DFT results

Within PBEsol ΔSCF on r²SCAN+rVV10 geometries, a C atom (in C2H7O3Si; bonded to 3 H and O; one of 2 alike) of the adsorbed product of the step O-Si(nPr)(OMe)2* + H2O → O-Si(OH)(OMe)2* + C3H8 (earlier: Si(nPr)(OMe)3 binds at O-H and loses OMe as MeOH) on hydroxylated α-cristobalite SiO2(101) (single silanols, 4.9 OH/nm²) (θ = 0.61 nm⁻²) (remark: its lab check passed, but had no case like this; the product may have lower forms) is found to have a core-level C 1s binding energy (from the vacuum level of the adsorbate-free surface, calibrated to one measured line) of 292.04 eV.